DFT results

MgKBr3 [No. 62] was studied in DFT (r2SCAN), where its magnetic moment per atom equals 0.00 μB per atom. Within hybrid DFT (HSE06), CdSbS2Cl [No. 62] is found to have a calculated band-gap energy of 2.41 eV. Within DFT (PBE), MgZrF6 [Fm-3m] is found to have a ρ_calc of 2.90 g cm⁻³, an energy relative to competing phases of -64 meV/atom and a cohesive energy of 5.53 eV atom⁻¹. Li2AlCrO4 [C2/m] was studied in r2SCAN+U, where its magnetic moment per atom equals 0.00 μB per atom. Within DFT (PBE), MgMn2Co [P4/mmm] is found to have a largest atomic magnetic moment of 3.03 μ_B, a magnetization of 1.58 T, an absolute spin polarisation at the Fermi level of 17 % and an energy change from FM to the most stable non-FM ordering of 58 meV per magnetic atom. Hg2CsF6 [No. 123] was studied in hybrid DFT (HSE06), where its heat of formation equals -1.61 eV atom⁻¹. Ba2GeAs2 [P21/c] was studied in r2SCAN+rVV10, where its bulk modulus B0 equals 39 GPa. Within DFT (r2SCAN), ReNiY2O6 [No. 14] is found to have a calculated minimum vertical gap between the valence and conduction bands of 1.70 eV.